compound, symmetry, case, theory, remark, result
Hf4RhZn, "P4/mmm, #123", "Nb_Hf (13-fold site), on 1 of 16 sublattice sites", rev-vdW-DF2, -, electronic DOS in a window of about ±0.4 eV centered on the Fermi energy 0.639 states/eV per atom
Sr2Ca3IrPd, P-1, -, PBEsol, -, "electronic DOS in a window of about ±0.4 eV centered on the Fermi energy 0.474 states/eV per atom; E_mix (ref. Sr2Ca3Ir2 and Sr2Ca3Pd2, both C2/m) -10.95 meV per atom"
CuF3, "Im-3, #204", "neutral F_i, calculated in a cell of 32 atoms", HSE06, "doubtful: the cells may be in different spin or electronic states, so their differences needn't come from the stated change", electronic DOS in a window of about ±0.4 eV centered on the Fermi energy 0.272 states/eV per atom
Hf4SnAsN2, "P-6m2, #187", "neutral Hf_Sn, calculated in a cell of 32 atoms", r2SCAN, doubtful, electronic DOS in a window of about ±0.4 eV centered on the Fermi energy 0.352 states/eV per atom
MnAl, "Pm-3m, #221", "Ti_Mn, on 1 of 16 sublattice sites", HSE06, -, electronic DOS in a window of about ±0.4 eV centered on the Fermi energy 0.327 states/eV per atom; spin polarisation in the vicinity of the Fermi level -39.53 %; largest on-site spin moment 3.967 μ_B
BaAuGe, "P63/mmc, #194", "neutral Ge_i, calculated in a cell of 24 atoms", HSE06, -, electronic DOS in a window of about ±0.4 eV centered on the Fermi energy 0.361 states/eV per atom
SrLa2Ni9, "R-3m, #166", "neutral V_Ni (site 2 of 3), calculated in a cell of 36 atoms", HISS, "doubtful: the average over energy may be far from the value at the Fermi level itself, and can even change the other way", electronic DOS in a window of about ±0.4 eV centered on the Fermi energy 0.334 states/eV per atom
Mg3Y3Ag2Zn, "P31m, #157", "neutral Zn_Ag, calculated in a cell of 27 atoms", r2SCAN, -, electronic DOS in a window of about ±0.4 eV centered on the Fermi energy 0.714 states/eV per atom
Fe3Pt4Ni5, P-4m2, "neutral Ni-on-Fe antisite (next to 6 Ni and 6 Pt), 48-atom cell", r2SCAN, -, electronic DOS in a window of about ±0.4 eV centered on the Fermi energy 0.662 states/eV per atom; spin polarisation in the vicinity of the Fermi level -58.02 %; net magnetic moment of the simulation cell (spin only) 59.2 μ_B; largest on-site spin moment 3.421 μ_B
MoRu10Co, R-3, "Ir substituting for Co, 1 in 4", r2SCAN, -, electronic DOS in a window of about ±0.4 eV centered on the Fermi energy 1.053 states/eV per atom
Ni2AgAl3, "P4/mmm, #123", -, HSE06, -, electronic DOS in a window of about ±0.4 eV centered on the Fermi energy 0.253 states/eV per atom
A15 Ti3Ir, "Pm-3n, #223", -, r2SCAN+SOC, -, electronic DOS in a window of about ±0.4 eV centered on the Fermi energy 1.222 states/eV per atom
BaAgSi, "Immm, #71", "neutral Si_Ag, calculated in a cell of 24 atoms", TM, -, electronic DOS in a window of about ±0.4 eV centered on the Fermi energy 0.589 states/eV per atom
TaNbCAs, "P-6m2, #187", "Bi_As (next to 6 Nb), on 1 of 8 sublattice sites", HSE12s, -, electronic DOS in a window of about ±0.4 eV centered on the Fermi energy 0.294 states/eV per atom
Zr4Ga2BC, "P2/m, #10", -, HSE06, -, electronic DOS in a window of about ±0.4 eV centered on the Fermi energy 0.392 states/eV per atom
Ba2ScPbO6, "Fm-3m, #225", "neutral V_Sc, calculated in a cell of 40 atoms", HSE06, "doubtful: the average over energy may be far from the value at the Fermi level itself, and can even change the other way", electronic DOS in a window of about ±0.4 eV centered on the Fermi energy 0.558 states/eV per atom